| formula | space group | system | method | mean O 1s binding energy with a core hole in HSE06 [eV] |
|---|---|---|---|---|
| Ruddlesden–Popper Sr3Ti2O7 | I4/mmm | - | HSE06, with a core hole and no reference | 526.31 |
| samarium stannate (Sm2Sn2O7) | #227 | - | HSE06, with a core hole and no reference | 526.54 |
| TiNbSbO6 | #9 | element: O | HSE06, with a core hole and no reference | 527.38 |
| GaNb3O9 | #26 | - | HSE06, with a core hole and no reference | 526.50 |
| LiSr3TaO6 | #167 | - | HSE06, with a core hole and no reference | 526.21 |
| Na2CeO3 | C2/c | - | HSE06, with a core hole and no reference | 525.77 |
| CaFe2O4-type BaLa2O4 | - | - | HSE06, with a core hole and no reference | 525.79 |